Simulation summary

- TlBa$_{2}$(OH)$_{7}$ in C2/c: r²SCAN principal EFG component V$_{zz}$ at the Tl site -21.6 ×10²¹ V/m², electric field gradient asymmetry η at the thallium nucleus 0.51, principal EFG component V$_{zz}$ at the Ba site -4.16 ×10²¹ V/m², electric field gradient asymmetry η at the barium nucleus 0.41, abs(C$_{Q}$) for Ba 23.8 MHz, position of the highest-frequency peak in the barium NQR spectrum 12.2 MHz
- Ir$_{4}$Sn$_{3}$Si in Pm: r²SCAN principal EFG component V$_{zz}$ at the Si site 2.30 ×10²¹ V/m², electric field gradient asymmetry η at the silicon nucleus 0.50
- LaCu$_{4}$P$_{3}$ in P4/nmm: r²SCAN principal EFG component V$_{zz}$ at the La site -0.23 ×10²¹ V/m², electric field gradient asymmetry η at the lanthanum nucleus 0.00, abs(C$_{Q}$) for La 1.17 MHz, position of the highest-frequency peak in the lanthanum NQR spectrum 0.251 MHz, principal EFG component V$_{zz}$ at the Cu site -1.14 ×10²¹ V/m², electric field gradient asymmetry η at the copper nucleus 0.88
- Ti$_{6}$RuSb$_{2}$ in P-62m: r²SCAN principal EFG component V$_{zz}$ at the Ru site 17.4 ×10²¹ V/m², electric field gradient asymmetry η at the ruthenium nucleus 0.01, abs(C$_{Q}$) for Ru 194 MHz, position of the highest-frequency peak in the ruthenium NQR spectrum 58.1 MHz, principal EFG component V$_{zz}$ at the Sb site 5.93 ×10²¹ V/m², electric field gradient asymmetry η at the antimony nucleus 0.01
- Y$_{3}$MgAu$_{4}$ in R-3m: r²SCAN principal EFG component V$_{zz}$ at the Mg site 0.35 ×10²¹ V/m², electric field gradient asymmetry η at the magnesium nucleus 0.00, abs(C$_{Q}$) for Mg 1.67 MHz, position of the highest-frequency peak in the magnesium NQR spectrum 0.501 MHz
- Ca2Ag4Al5 in Immm: r²SCAN principal EFG component V$_{zz}$ at the Ca site 1.82 ×10²¹ V/m², electric field gradient asymmetry η at the calcium nucleus 0.03, abs(C$_{Q}$) for Ca 1.79 MHz, position of the highest-frequency peak in the calcium NQR spectrum 0.384 MHz, principal EFG component V$_{zz}$ at the Ag site -5.80 ×10²¹ V/m², electric field gradient asymmetry η at the silver nucleus 0.42
- Ca$_{2}$Ge$_{2}$Bi in Cmmm: r²SCAN+rVV10 principal EFG component V$_{zz}$ at the Ca site -1.13 ×10²¹ V/m², electric field gradient asymmetry η at the calcium nucleus 0.46, abs(C$_{Q}$) for Ca 1.12 MHz, position of the highest-frequency peak in the calcium NQR spectrum 0.234 MHz, principal EFG component V$_{zz}$ at the Ge site -10.5 ×10²¹ V/m², electric field gradient asymmetry η at the germanium nucleus 0.18
- La$_{8}$GeSe$_{3}$S$_{4}$ in R-3m: r²SCAN+rVV10 principal EFG component V$_{zz}$ at the Ge site -0.40 ×10²¹ V/m², electric field gradient asymmetry η at the germanium nucleus 0.00, abs(C$_{Q}$) for Ge 1.88 MHz, position of the highest-frequency peak in the germanium NQR spectrum 0.313 MHz, principal EFG component V$_{zz}$ at the Se site -1.90 ×10²¹ V/m², electric field gradient asymmetry η at the selenium nucleus 0.25